{"formula": "bimolecular gas-phase abstraction step CH₃ + SiH₃N(CH₃)₂ → CH₄ + SiH₂N(CH₃)₂", "xc": "PW6B95-D3(BJ)//ωB97X-D3(BJ)", "H(products) − H(reactants) at 298 K [kJ/mol]": -75.0}
{"formula": "gas-phase reaction Al(EtCp)Cl2 → AlHCl2 + cyclo[C(CHCH3)CHCHCHCH]", "xc": "transition-state theory on r2SCAN-D4//PBE0-D3(BJ) with Lindemann falloff", "remark": "the same calculation in ωB97M-V missed its lab check on main-group rates; the saddle lies below the separated products; a bond opens before this saddle, over an unknown barrier", "upper-limit log10 k (k in s⁻¹) at 300 °C with 100 Pa of N₂ as bath gas": -2.5}
{"formula": "V_O near the a-SiO₂/a-InGaZnO₄ interface, model 2", "case": "5.4 Å into the amorphous SiO2 from interface 1, total charge 0, reaction: Si-Si + H2O → Si-OH + H-Si", "xc": "r2SCAN + harmonic transition-state theory", "remark": "one path at one site in one model; may include a change elsewhere in the stack; only H's modes are counted; no tunnelling; not checked against measurements", "factor by which the forward reaction is faster with hydrogen than with deuterium at 125 °C": 4.4, "factor by which the forward reaction is faster with hydrogen than with deuterium at 400 °C": 2.6, "reverse-rate isotope ratio, H over D, at T = 125 °C": 2.5, "reverse-rate isotope ratio, H over D, at T = 400 °C": 1.9}
{"formula": "Al(CH₂CHCH₂)Cl(ads) → Al(CH₂CHCH₂)(ads) + Cl(ads) on CoAl(110) with mixed Al/Co termination", "xc": "r2SCAN+rVV10//rev-vdW-DF2", "remark": "the same calculation in rev-vdW-DF2 missed its lab check; the slab's lower magnetic state isn't used", "E_a from the adsorbed reactant [eV]": 0.38}
{"formula": "amorphous In-Ga-Zn oxide (In:Ga:Zn = 1:2:1)", "case": "O atom (neighbours Ga at 1.86 Å (which has 3 O), Ga at 2.01 Å (5 O), In at 2.14 Å (6 O), Zn at 2.21 Å (5 O); 3.04 Å from the defect) at an O vacancy (charge +1; the missing O was bonded to 1 In, 2 Ga and 1 Zn; nearest metals Ga at 1.8 Å, In at 2.4 Å, Ga at 2.4 Å, Zn at 2.4 Å and Ga at 3.5 Å)", "xc": "LAK on r2SCAN geometries", "remark": "not checked against measurements; a learned potential made the glass; this form is never the stable one in HSE06", "A_iso(¹⁷O) [MHz]": -45.4, "oxygen-17 principal hyperfine parameter A of smallest magnitude [MHz]": -34.2, "¹⁷O HFC tensor principal value of intermediate magnitude [MHz]": -34.7, "¹⁷O hyperfine principal value (largest in magnitude) [MHz]": -67.4}
{"formula": "the gas-phase reaction Al(OEt)3 + NH3 → Al(NH2)(OEt)2 + EtOH", "xc": "transition-state theory on CCSD(T)//PBE0-D3(BJ)", "remark": "not checked against measurements; the saddle lies below the separated products; the reactants first form a complex; the barrier from the reactants' complex may be much higher", "log10 of the pseudo-first-order rate coefficient (s⁻¹) at 200 °C under 100 Pa of the co-reactant": 3.8, "log10 of the pseudo-first-order rate coefficient (s⁻¹) at 300 °C under 100 Pa of the co-reactant": 4.7, "log10 of the pseudo-first-order rate coefficient (s⁻¹) at 400 °C under 100 Pa of the co-reactant": 4.3}
{"formula": "O diffusion along the coincidence interface of Cu(111) with bcc Ta(110)", "case": "matched at 14:10 surface cells, rotated by 10.2°, Ta strained by 3.1% and -2.7%", "xc": "DFT (PBEsol)", "remark": "the same calculation in r2SCAN missed its lab check; an idealized interface", "oxygen interstitial migration energy in the [1̄01] direction [eV]": 1.75, "oxygen interstitial migration energy in the [12̄1] direction [eV]": 1.75}
{"formula": "an isolated pair of neutral Na and Ru atoms", "case": "lowest electronic state found, relative to the separate atoms", "xc": "scalar-relativistic ωB97M-V", "remark": "not checked against measurements", "energy relative to the separated atoms at R = 0.2 Å [eV]": 9025.0, "energy relative to the separated atoms at R = 0.25 Å [eV]": 5554.3, "energy relative to the separated atoms at R = 0.3 Å [eV]": 3617.3, "energy relative to the separated atoms at R = 0.35 Å [eV]": 2484.7, "energy relative to the separated atoms at R = 0.4 Å [eV]": 1782.3, "energy relative to the separated atoms at R = 0.45 Å [eV]": 1306.1}
{"formula": "reaction TiCp(NH)Cl2* → Ti(HCl)CpNCl* on N/Ti-terminated TiN(100)", "xc": "optB88-vdW//rev-vdW-DF2", "remark": "the same calculation in rev-vdW-DF2 missed its lab check; only an estimate, as no saddle converged; the top lies below the separated reactants or products", "E_a from the adsorbed reactant [eV]": 2.38}
{"formula": "periclase (magnesium monoxide)", "case": "Ni-for-Mg substitution, neutral, 2 unpaired electrons, 1e20 defects/cm³", "xc": "PBEsol (partly with r2SCAN force constants) + T-matrix and Boltzmann transport", "remark": "the same calculation in r2SCAN missed its lab check; leaves out scattering by the defect's spin or reorientation", "average phonon-defect scattering rate at 2 THz due to the mass difference only [ns⁻¹]": 0.24, "average phonon-defect scattering rate at 3 THz due to the mass difference only [ns⁻¹]": 1.7, "average phonon-defect scattering rate at 4 THz due to the mass difference only [ns⁻¹]": 9.1, "average phonon-defect scattering rate at 6 THz due to the mass difference only [ns⁻¹]": 140, "average phonon-defect scattering rate at 8 THz due to the mass difference only [ns⁻¹]": 34, "average phonon-defect scattering rate at 12 THz due to the mass difference only [ns⁻¹]": 17}
{"formula": "the aqueous cleavage of the Ge-O bond of Ge(OH)F2-OGe(OH)3 (a cluster model of GeO2) by HCl", "case": "3 further explicit waters, etchant at 1 mol/L, its parts already together, associative path", "xc": "r2SCAN-D4/SMD//B3LYP-D4", "remark": "this method missed its lab check", "largest free energy barrier at 25 °C measured from the reactants or any preceding minimum [kJ/mol]": 26.5, "log₁₀(k_TST/s⁻¹) per bond (25 °C, [preassociated etchant] = 1 M)": 8.2}
{"formula": "β-trisilicon tetranitride", "case": "Ti-for-Si substitution, net spin 1 μB at charge -1 and 2 μB at charge -2", "xc": "HSE06 hybrid DFT", "ΔQ (-1/-2) [amu^½ Å]": 1.70, "largest atom displacement on changing charge state, -1/-2 [Å]": 0.19}